compound & system & method & remark & result \\
\hline
HfCp(NMe2)3 adsorbed on bare amorphous InGaZnO4 & non-dissociative adsorption, θ = 0.86 nm⁻² & ωB97M-V//r2SCAN+rVV10 & not checked against measurements; one small patch, and a learned potential made the glass & adsorption energy (negative if bound) -3.74 eV \\
α-cristobalite SiO$_{2}$(101) with a single-silanol density of 4.9 nm⁻² & gain peak (mostly the antisymmetric C-H stretch of CH3 bonded to C) in the infrared difference spectrum (after less before, reacting groups only, field normal to the surface, 20 cm-1 line width) of the step O-H* + Mo(NtBu)2(NMe2)2 → O-Mo(NtBu)2(NMe2)* + HNMe2, 1.6 nm² surface cell & r2SCAN+rVV10 & such values missed their lab check in r2SCAN+rVV10; the product may have lower forms & harmonic wavenumber 3104 cm-1 \\